Calculated properties

| crystal | symmetry | system | method | remark | result |
|---|---|---|---|---|---|
| hexagonal SbVS4 | P-6m2, no. 187 | - | PBE+D3(BJ) | - | lattice parameter a 3.345 Å; unit-cell edge length c 11.89 Å |
| Pt4Ni4Ge3Si5 | Pm | Cu substituting for Ni (next to 4 Pt and 6 Si), 1 in 8 | GGA-PBEsol | - | energy of substitution 1.20 eV |
| cubic Be4NiSi | F-43m, no. 216 | Zn_Be, 1 out of 16 | GGA-PBEsol | - | lattice parameter a 6.008 Å; average nearest-neighbor distance at the 6-coordinate dopant site 2.189 Å; relative change in mean atomic volume 3.848 % |
| K6Si2O7 | P21/c | - | SevenNet-l3i5+D3(BJ) (machine-learned potential) | - | ΔEf -2.29 eV atom⁻¹ |
| hexagonal ZrRuSi | P-62m, no. 189 | - | PW91 | - | N(E) within ~0.4 eV of EF 0.477 states/eV per atom |
| rhombohedral Sc2SeTe2 | R-3m, no. 166 | - | PET-OMAD-S (machine-learned potential) | doubtful: it includes the strain energy of another functional's geometry | ΔEf -1.36 eV atom⁻¹ |
| trigonal Sr3Zn6SbAs5 | P31m, no. 157 | - | PET-OMAD-S (machine-learned potential) | - | atomic volume 22.6 Å³/atom |
| rhombohedral InAlO3 | R3c, no. 161 | (11-20) facet, 7.8-Å-thick slab | HSE06 hybrid DFT | - | theoretical band gap Eg 3.15 eV |
| monoclinic TiTaAl2 | C2/m, no. 12 | Pb_Al (next to 4 Al, 5 Ta and 3 Ti), 1 out of 18 | DFT-LDA | - | energy of substitution 1.63 eV |
| monoclinic lithium sodium carbonate (NaLiCO3) | C2/m, no. 12 | - | GGA-PBE | - | electron effective mass m* 0.70 m_e |
| rhombohedral CdScInO4 | R3m, no. 160 | (11-20) facet, 8.7-Å-thick slab | DFT-LDA | doubtful: it includes the strain energy of another functional's geometry | surface energy 1.21 J/m^2 |
| orthorhombic LaAsTe | Pnma, no. 62 | (010) facet, 8.3-Å-thick slab | PBEsol+D3 | - | ionization potential (IP) 4.08 eV |